First-principles data

Formula & Symmetry & System & Method & Remark & A(¹³C) principal value (smallest in magnitude) [MHz] & A(¹³C) principal value (second largest in magnitude) [MHz] & Largest-magnitude principal value of the ¹³C hyperfine tensor [MHz] & Core spin-polarisation contribution to the ¹³C Fermi contact term [MHz] \\
\hline
C & Fd-3m & Al on C's site next to Be on C's site, charge 0, spin 1/2, about Cs symmetry, nucleus: C with 3 C at 1.51 to 1.58 Å, 1 Be at 1.64 Å and 1 Al at 2.17 Å, 4.11 Å from the atom with the most spin & HSE06 & - & 4.99 & 5.28 & 17.5 & -4.63 \\
4H-SiC & P6$_{3}$mc, No. 186 & As$_{\mathrm{Si}}$-Si$_{\mathrm{C}}$ associate, 4H polytype, charge 0, spin 1/2, on the hexagonal site of C and the quasi-cubic site of Si, about Cs symmetry, nucleus: C with 4 Si at 1.89 Å, 3.56 Å from the atom with the most spin, mean of 2 alike & HSE06 & this charge is never the stable one & 26.4 & 26.4 & 27.0 & 0.68 \\